formula & space group & functional & result \\
\hline
orthorhombic Nb1 Sc5 & Cmmm & DFT-r2SCAN & magnetic moment 0.1 μ_B/atom \\
orthorhombic Co1 Y2 & Pnma & DFT-r2SCAN & cell volume per atom 23 Å³ per atom \\
orthorhombic Cs1 In1 Rb2 Sb2 & Ibam & r2SCAN+rVV10 & zz component of the Sb electric-field-gradient tensor in its principal axis system -25.0 ×10²¹ V/m²; (V$_{xx}$ − V$_{yy}$)/V$_{zz}$ at the Sb site 0.28; Sb NQCC (absolute value) 328 MHz; frequency of the uppermost Sb NQR line 96.9 MHz \\
monoclinic B5 Ca2 & C2/c & DFT-r2SCAN & cell volume per atom 13 Å³ per atom \\
Sr2Ag3Sn & Cm & DFT-r2SCAN & N(E$_{F}$) with SOC 0.44 per eV per atom \\
monoclinic C$_{2}$H$_{2}$Cu$_{3}$I$_{2}$N$_{3}$ & P2/c & r2SCAN+rVV10 & occupation n_3d per Cu atom 9.8; normalized first moment of the occupied Cu 3d projected density of states about the VBM -1.65 eV; occupation n_2p per C atom 2.2; normalized first moment of the occupied C 2p projected density of states about the VBM -6.32 eV; occupation n_2p per N atom 3.1; normalized first moment of the occupied N 2p projected density of states about the VBM -5.72 eV \\
monoclinic Ba3 La2 Te6 Y1 & C2/m & r2SCAN+rVV10 & Ba 5d contribution to N(E$_{F}$) in states per eV per Ba atom 0.54; La 5d contribution to N(E$_{F}$) in states per eV per La atom 1.14; La 4f contribution to N(E$_{F}$) in states per eV per La atom 0.17; Y 4d contribution to N(E$_{F}$) in states per eV per Y atom 0.97; Te 5s contribution to N(E$_{F}$) in states per eV per Te atom 0.003; Te 5p contribution to N(E$_{F}$) in states per eV per Te atom 0.063 \\
orthorhombic Mg3 Pd2 Zn3 & Cmcm & DFT-r2SCAN & width of the photon-energy range with hyperbolic dispersion 0.00 eV; average imaginary part of the interband relative permittivity (800–2500 nm) 47 \\
trigonal Pt3 Sc2 Sn1 & P-3m1 & DFT-r2SCAN & Sc 3d contribution to N(E$_{F}$) in states per eV per Sc atom 0.46; Pt 5d contribution to N(E$_{F}$) in states per eV per Pt atom 0.29; Sn 5s contribution to N(E$_{F}$) in states per eV per Sn atom 0.081; Sn 5p contribution to N(E$_{F}$) in states per eV per Sn atom 0.45 \\
LaMgInSn & Pmmm & DFT-r2SCAN & elastic constant C$_{44}$ 32.7 GPa; elastic constant C$_{55}$ 32.2 GPa; elastic constant C$_{66}$ 38.8 GPa \\
trigonal Mn8 Ta1 Ti3 & P3m1 & DFT-r2SCAN & cell volume per atom 14 Å³ per atom \\
MnPd8Zn2 & C2/m & DFT-r2SCAN & elastic constant C$_{46}$ 4.6 GPa \\